Calculated properties

When a shorted parallel-plate capacitor made of (0001)-oriented WZ AlN and (111)-oriented, titanium-terminated TiN electrodes (8 cation planes thick, rock-salt TiN strained to fit the film, abrupt single-domain model, with 1/3 N added for each outermost cation at its top interface, polarized away from the top interface, planes counted from the interface that the polarization points away from) is calculated with r2SCAN+rVV10 (remark: not checked against measurements), the mean cation Bader charge in cation plane 7 is 2.39 e and the mean cation Bader charge in cation plane 8 is 1.47 e.

When Mg_B in zinc-blende BN (charge +1, spin 1, about C3v symmetry, nucleus: B with 4 N at 1.53 to 1.57 Å, 1.53 Å from the atom with the most spin, mean of 6 alike) is calculated with DFT-HSE06 (remark: probably depends on the cell's size; in a test radical the isotropic part was over 25% off the all-electron value), the principal ¹¹B hyperfine value (smallest in size) is -5.61 MHz, the principal ¹¹B hyperfine value (middle in size) is -7.30 MHz, the principal ¹¹B hyperfine value (largest in size) is -8.42 MHz and the core-polarization part of the isotropic ¹¹B hyperfine coupling is 0.14 MHz.

We ran RPBE//r2SCAN+rVV10 on the reaction Ga(C2H5)3(g) + H* → Ga(C2H5)2* + C2H6(g) (exchange with a surface group; the molecule's C atom bonds to the surface group's H atom, and the rest of the molecule stays on the surface) at a surface N adatom on H-covered AlN(0001) surface with (2×2) periodicity and N adatoms (1.00 nm² slab cell) (remark: not checked against measurements) and found that its adsorption energy before reaction (negative if bound) is 0.14 eV, its reaction energy (from the separated reactants to the separated products) is -0.46 eV, its reaction energy (from the separated reactants to the adsorbed products, before desorption) is -0.25 eV and its desorption energy of the gaseous product is -0.22 eV.

When N on O's site next to a vacancy of O in Cu2O (Pn-3m) (charge 0, Cs but nearly C2v symmetry, local vibrational mode: the highest of 3) is calculated with HSE06 at r2SCAN's lattice (remark: its lab check passed, but had no case like this), the harmonic wavenumber is 720 cm-1.